Simulation summary

| crystal | space group | theory | result |
|---|---|---|---|
| Y3As2Te | P-3m1 | r2SCAN+rVV10 | average atomic basin volume of yttrium from Bader analysis 16.0 Å3; average atomic basin volume of arsenic from Bader analysis 33.7 Å3; average atomic basin volume of tellurium from Bader analysis 40.0 Å3 |
| SrIrTeO6 | P-31c | r2SCAN | number of electrons in occupied 5d states per Ir atom 6.6; barycentre of the filled part of the Ir 5d band referenced to the valence band edge E_v -3.35 eV; number of electrons in occupied 5s states per Te atom 0.8; barycentre of the filled part of the Te 5s band referenced to the valence band edge E_v -10.50 eV; number of electrons in occupied 5p states per Te atom 1.3; barycentre of the filled part of the Te 5p band referenced to the valence band edge E_v -6.80 eV |
| Gd3Al4CmO12 | Pm | r2SCAN | heat of formation -3.55 eV/atom |
| CoNSe | C2/m | r2SCAN+rVV10 | average QTAIM charge of Co 0.53 e; average QTAIM charge of N -0.02 e; average QTAIM charge of Se -0.51 e |
| Ca2NiMnCm2O8 | Cm | r2SCAN+U | nearest-neighbour Mn–O distance 1.86 Å; nearest-neighbour Ni–O distance 1.98 Å; nearest-neighbour Ca–O distance 2.21 Å; Cm–O nearest-neighbor distance 2.23 Å |
| SrZnOS | Pbca | r2SCAN shifted to the HSE06 gap | n(0) 2.03; ε_inf 4.13; real refractive index (589 nm) 2.10; optical birefringence (λ → ∞) 0.124; optical anisotropy Δn (589 nm) 0.146; Abbe number (ν_d) 22 |
| thallium indium tin chloride Tl2InSn2Cl7 | Imm2 | r2SCAN+rVV10 | heat of formation -1.10 eV/atom |
| rubidium zinc platinum oxide Rb2ZnPt2O6 | C2/m | r2SCAN | number of electrons in occupied 4p states per Rb atom 5.9; barycentre of the filled part of the Rb 4p band referenced to the valence band edge E_v -10.46 eV; number of electrons in occupied 3d states per Zn atom 9.9; barycentre of the filled part of the Zn 3d band referenced to the valence band edge E_v -4.38 eV; number of electrons in occupied 5d states per Pt atom 7.7; barycentre of the filled part of the Pt 5d band referenced to the valence band edge E_v -3.26 eV |
| intermetallic NbIr | Pmma | r2SCAN | Im ε_inter at ħω = 0.5 eV 139; Im ε_inter at ħω = 0.75 eV 69; Im ε_inter at ħω = 1 eV 38; Im ε_inter at ħω = 1.25 eV 27; Im ε_inter at ħω = 1.5 eV 24; Im ε_inter at ħω = 2 eV 25 |
| TaO2 | I41/a | r2SCAN | elastic stiffness C11 452 GPa; elastic stiffness C12 112 GPa; elastic stiffness C13 205 GPa; elastic stiffness C33 442 GPa; elastic stiffness C44 103 GPa; elastic stiffness C66 59.7 GPa |
| Hf2N2Te | P-3m1 | r2SCAN | bulk modulus B 150 GPa |
| HgPoI | C2/m | r2SCAN shifted to the HSE06 gap + SOC | computed absorption threshold measured from the band-gap energy 0.20 eV; direct absorption onset at α = 10 μm⁻¹ 1.22 eV; absorption coefficient at 589 nm from direct transitions 33 per μm; photovoltaic efficiency limit of a 0.5 μm film from direct optical transitions 18.7 % |
| intermetallic Th2In | I4/mcm | r2SCAN | heat of formation -0.28 eV/atom |
| C12H8Cl2FeO4S8 | P-1 | HSE06 | computed E_g 0.65 eV |
| C19H14NOPS | P-1 | r2SCAN+rVV10 | CBM effective mass 21.00 m₀ |
| intermetallic Pt5Cu4Al | P4/mmm | r2SCAN | volume 13.5 A^3/atom |